Calculated properties

Formula; Case; Method; Remark; Binding energy of the reactant on the surface before reaction (negative if bound) [eV]
amorphous SiO2 (4.1 F nm⁻²); "etch step (*O)2SiF2 + Cl(g) → (*O)SiClF2 + *O• (Cl• breaking the Si-O back bond, from the Si side; once the site has reacted with 1 HF), Si site with initial d(Si–F) = 1.56, 1.57 Å and d(Si–O) = 1.60, 1.60 Å, 1.45 nm² supercell"; rev-vdW-DF2//r2SCAN+rVV10; "not checked against measurements; one patch of a glass that a learned potential made; one site of one small amorphous model; the surface is metastable, as it has a lower form; without the halogen atom's spin-orbit coupling"; -0.36